DFT results

[HSE06 hybrid DFT] alpha-quartz SiO2, Cu_i-Sn_Si complex, in its lowest form at each charge (remark: the supercell may bias an open shell's anisotropy; not checked against measurements): lowest principal elastic dipole moment at charge +2 and EF = Ev (positive sign: defect expands the lattice) = -3.1 eV, elastic dipole tensor, middle principal component, q = +2, EF at VBM, positive if the defect expands the lattice = -0.3 eV, highest elastic dipole principal value for the defect with charge +2, Fermi level at the top of the valence band (expansion positive) = 8.7 eV